{"formula": "Sb2O2ClBr", "case": "isolated sheet, uniaxial strain of +4.8% in the sheet plane, transverse to the shortest primitive vector, no Poisson relaxation", "xc": "PET-OMat-S+D3(BJ) (machine-learned potential)", "energy relative to the unstrained cell [meV/atom]": 5.896, "uniaxial stress, positive in tension [N/m]": 1.407}
{"formula": "SbVTe4", "case": "isolated sheet, +1.5% in-plane uniaxial strain perpendicular to the shortest lattice vector", "xc": "PBE", "remark": "doubtful", "energy relative to the unstrained cell [meV/atom]": 1.488}